compound; system; method; chlorine–aluminum bond length to the surface before the kick [Å]; initial Bader charge of the Cl recoil atom [e]; average QTAIM charge of the Al atoms directly bonded to it before the impulse [e]
initially bare Al(111), then modified (added Cl: 14.5 per nm²); recoil ejection of Cl from the surface, kick along the outward normal to the Cl atom, which has 1 Cl-Al bond to the surface and is outermost, 0.83 nm² cell at 0 K; DFT (r2SCAN); 2.08; -0.80; 2.37